Calculated properties

GLLB-SC gives ordered Mg0.25Zn0.75Ge0.5Si0.5N2 (P1) an electron band mass of 0.28 mₑ.
PBEsol predicts that ordered ZnSnSb0.25P1.75 (P1) has an enthalpy of formation of -0.14 eV per atom.
PBE gives the (11-20) surface of ZnGaPS (R3m) (7.6 Å film) a theoretical direct band gap of 2.316 eV.
LDA gives a sheet of BN (P-6m2) (2 layers) an electron band mass of 0.50 mₑ.